Computed values

In3SbS2Se4 in Cm, uniaxial strain ∥ [100]: +1% by PBE+D3(BJ) -> longest distance from In to its first shell of neighbours 3.014 Å, mean transverse strain -0.261 %
InCu2ScO4 in C2/m, (010) plane strained biaxially by +3% by r²SCAN -> longest distance from In to its first shell of neighbours 2.264 Å, strain normal to the (010) plane -2.385 %
LiInO in C2/m, under an applied pressure of 4 GPa by r²SCAN -> longest distance from In to its first shell of neighbours 2.762 Å, change in volume -6.184 %
Al4In2NP5 in Cm, uniaxial strain ∥ [100]: -0.75% by r²SCAN -> longest distance from In to its first shell of neighbours 2.530 Å, mean transverse strain 0.204 %
AuInS3 in C2/c, (100) plane strained biaxially by -2.4% by PBE -> longest distance from In to its first shell of neighbours 2.969 Å, strain normal to the (100) plane 2.159 %
ordered CuIn0.5Ga0.5O2 in C2/m, under an applied pressure of 5 GPa by r²SCAN -> longest distance from In to its first shell of neighbours 2.155 Å, change in volume -3.136 %
InCd3 in Immm, uniaxial strain ∥ [100]: -0.8% by PBEsol -> longest distance from In to its first shell of neighbours 3.233 Å, mean transverse strain 0.246 %
Al2GaIn3N6 in Cm, (001) plane strained biaxially by -1.2% by PBEsol -> longest distance from In to its first shell of neighbours 2.198 Å, strain normal to the (001) plane 1.002 %
SnInO3Br in Pmmm, (001) plane strained biaxially by +2.4% by PBEsol -> longest distance from In to its first shell of neighbours 1.999 Å, strain normal to the (001) plane -0.627 %
ordered InTe0.6S0.4 in I4/mmm by PBEsol (remark: doubtful: the result may have an error that comes from the set-up or the analysis) -> longest distance from In to its first shell of neighbours 2.992 Å
InCu3Sr2O7 in Pmmm, under an applied pressure of 4 GPa by PBE -> longest distance from In to its first shell of neighbours 2.342 Å, change in volume -3.041 %
ordered In0.5Ga0.5As0.5Sb0.5 in Pmm2, uniaxial strain ∥ [010]: -0.75% by PBEsol -> longest distance from In to its first shell of neighbours 2.775 Å, mean transverse strain 0.196 %
ordered In0.25Ga0.75Sb in Amm2 by r²SCAN -> longest distance from In to its first shell of neighbours 2.791 Å
ordered In0.875Al0.125P0.25As0.75 in Pm, under an applied pressure of 2 GPa by PBE -> longest distance from In to its first shell of neighbours 2.657 Å, change in volume -3.565 %
Y2Sc2InGa2N7 in Imm2 by r²SCAN -> longest distance from In to its first shell of neighbours 2.383 Å
Ga2InAs3 in Imm2 by PBE -> longest distance from In to its first shell of neighbours 2.673 Å
In2AuNi in P2/m, (100) plane strained biaxially by -1.5% by PBEsol -> longest distance from In to its first shell of neighbours 2.980 Å, strain normal to the (100) plane 1.853 %
InTlAsBr in Fmmm, (001) plane strained biaxially by +1.5% by PBE -> longest distance from In to its first shell of neighbours 3.076 Å, strain normal to the (001) plane -1.256 %
ordered In0.625Ga0.375P0.375Sb0.625 in Pm, (100) plane strained biaxially by +1.2% by r²SCAN -> longest distance from In to its first shell of neighbours 2.843 Å, strain normal to the (100) plane -1.065 %
ordered Na0.5Li0.5AgIn2S4 in C2, (001) plane strained biaxially by +1.5% by PBEsol -> longest distance from In to its first shell of neighbours 2.502 Å, strain normal to the (001) plane -1.520 %
thortveitite-type In2Si2O7, (001) plane strained biaxially by +1% by PBEsol -> longest distance from In to its first shell of neighbours 2.263 Å, strain normal to the (001) plane -1.101 %
Ga2In2AsSb3 in Pm, -1% biaxial strain in the (100) plane by r²SCAN -> longest distance from In to its first shell of neighbours 2.834 Å, strain normal to the (100) plane 0.529 %
In2O3 in Pbcn, (001) plane strained biaxially by +1.5% by r²SCAN -> longest distance from In to its first shell of neighbours 2.335 Å, strain normal to the (001) plane -1.306 %
ordered In0.75Al0.25N in Pc, (001) plane strained biaxially by -1% by r²SCAN -> longest distance from In to its first shell of neighbours 2.220 Å, strain normal to the (001) plane 0.847 %
In2GeSiO7 in Cm, -0.75% biaxial strain in the (001) plane by PBEsol -> longest distance from In to its first shell of neighbours 2.246 Å, strain normal to the (001) plane 0.774 %
In5AlAs6 in Cm, uniaxial strain ∥ [010]: +1% by PBEsol -> longest distance from In to its first shell of neighbours 2.655 Å, mean transverse strain -0.296 %
SnIn in Cmme, under an applied pressure of 1.5 GPa by PBE -> longest distance from In to its first shell of neighbours 3.469 Å, change in volume -3.506 %
InCdAgSb2 in Cmc21, (001) plane strained biaxially by +1% by PBE -> longest distance from In to its first shell of neighbours 3.173 Å, strain normal to the (001) plane -1.030 %
AlIn2Cu3O6 in C2/m, (010) plane strained biaxially by +1.5% by PBEsol -> longest distance from In to its first shell of neighbours 2.203 Å, strain normal to the (010) plane -1.332 %
ordered In0.25Ga0.5Al0.25Sb in Pmm2 by r²SCAN -> longest distance from In to its first shell of neighbours 2.804 Å
InKOSe in Pmm2, uniaxial strain ∥ [100]: -2.4% by PBEsol -> longest distance from In to its first shell of neighbours 2.112 Å, mean transverse strain 0.531 %
In3AlSb4 in Pmm2, -0.75% biaxial strain in the (100) plane by PBEsol -> longest distance from In to its first shell of neighbours 2.806 Å, strain normal to the (100) plane 0.544 %